First-principles data

| compound | space group | system | theory | anisotropic Eliashberg Tc with the r2SCAN functional (incl. SOC correction, if any) [K] |
|---|---|---|---|---|
| hexagonal Sc$_3$GeN$_2$ | No. 194 | - | anisotropic Eliashberg theory in r2SCAN | 2.0 |
| Zn3Al2 | R-3m | - | anisotropic Eliashberg theory in r2SCAN | 0.5 |
| Y4CdIn3 | P4/mmm | - | anisotropic Eliashberg theory in r2SCAN | 0.0 |
| orthorhombic Nb$_5$In | No. 65 | - | anisotropic Eliashberg theory in r2SCAN | 3.5 |
| trigonal Rh$_2$Cu | No. 164 | - | anisotropic Eliashberg theory in r2SCAN | 0.0 |
| trigonal La$_4$P$_2$Cl$_3$ | No. 164 | - | anisotropic Eliashberg theory in r2SCAN | 1.2 |
| YTiB4 | P6/mmm | - | anisotropic Eliashberg theory in r2SCAN | 0.0 |
| C14 Laves phase BaMg$_2$ | - | - | anisotropic Eliashberg theory in r2SCAN | 0.2 |
| Y3Se4 | Cmmm | - | anisotropic Eliashberg theory in r2SCAN | 0.1 |
| orthorhombic Ti$_3$Ru | No. 71 | - | anisotropic Eliashberg theory in r2SCAN | 7.6 |
| hexagonal NiPdGe | No. 189 | spin-orbit: if heavy | anisotropic Eliashberg theory in r2SCAN | 0.0 |
| tetragonal Mg$_2$ZrIn$_3$ | No. 123 | spin-orbit: if heavy | anisotropic Eliashberg theory in r2SCAN | 2.2 |
| Ti6O2N | P-31m | - | anisotropic Eliashberg theory in r2SCAN | 6.5 |
| tetragonal ordered Ti$_2$Ga$_{0.5}$Al$_{2.5}$ | No. 83 | - | anisotropic Eliashberg theory in r2SCAN | 0.0 |
| hexagonal Ti$_4$GaC$_3$ | No. 194 | - | anisotropic Eliashberg theory in r2SCAN | 0.0 |
| orthorhombic Dy$_4$GaS$_2$ | No. 63 | - | anisotropic Eliashberg theory in r2SCAN | 0.5 |